DFT results

At the ωB97M-V//r2SCAN+rVV10 level, the reaction O-H* + Hf(MeCp)2Me2 → O-Hf(MeCp)Me2* + MeCpH (Hf(MeCp)2Me2 = dimethylbis(methylcyclopentadienyl)hafnium) at a full inhibitor layer of butanethiol (bound by BuSH + OH* → C4H9S* + H2O; 3.3 per nm²) on a-HfO2 slab with 6.7 surface OH per nm² (supercell area of 1.19 nm²) (remark: not checked against measurements; a higher saddle may lie on the way; a surface atom is drawn up, over an unknown barrier; an unconfirmed saddle; one patch of a glass that a learned potential made) shows a transition-state energy (relative to the separated reactants) of 2.28 eV, an activation barrier (from the adsorbed state) of 3.23 eV and a shift of the transition-state energy by the inhibitor (inhibited less uninhibited surface, each at its best site) of 2.18 eV.